Calculations on the (110) facet of FePd<sub>4</sub> (space group I4/m) (12.9-Å-thick slab) with optPBE-vdW yield a work function φ of 4.88 eV. With PBEsol, we obtain for SrZnSn2 (space group P21/m) a formation energy of -0.45 eV atom⁻¹. Calculations on a neutral hafnium-on-zirconium antisite (Hf<sub>Zr</sub>) in Ca<sub>2</sub>HfZrSb<sub>4</sub> (space group P2/m) (32-atom cell, chemical potentials of the pure elements) with AM05 (remark: doubtful: it includes the strain energy of another functional's geometry) yield a formation energy of 0.33 eV. With r²SCAN, we obtain for the (100) facet of ordered Mg<sub>0.2</sub>Hg<sub>0.8</sub>Se (space group I-4m2) (6.5-Å-thick slab) an electron affinity χ of 4.53 eV.